Calculated properties

[the study of adsorption in BEEF-vdW (on RPBE's structures)] Sr3Ir8Ge7Si [P4mm], (001) surface: spread of the adsorption energy of H over BEEF-vdW's ensemble = 0.15 eV, spread of the adsorption energy of CO over BEEF-vdW's ensemble = 0.09 eV, spread of the adsorption energy of H less that of CO over BEEF-vdW's ensemble = 0.09 eV
[DFT-r2SCAN] SnCsP [P6_3mc]: volume = 33.8 Å³ per atom
[r²SCAN+rVV10] RbNbO3 [Pm-3m], (211) surface (remark: may be polar): surface energy = 2.03 J/m²
[r²SCAN+rVV10, against HSE06's band edges] Be2PoTe [P3m1], interstitial H: defect's donor level, below the conduction-band bottom = 2.18 eV, defect's acceptor level, above the valence-band top = 0.37 eV, defect's deepest level, from the nearer band edge = 0.37 eV, formation energy of interstitial H⁺ at the valence-band top = 1.73 eV
[r²SCAN+rVV10] RaCN2 [R-3m], (11-23) surface: surface energy = 0.49 J/m²
[DFT-r2SCAN] Al2CaO4 [Pmmn]: shear modulus = 84 GPa, Young's modulus = 213 GPa
[DFT-HSE06] PtSr [Fm-3m]: calculated band gap = 0.41 eV
[r²SCAN+rVV10] ordered SnSe0.5S0.5 [R3m]: bulk modulus = 29 GPa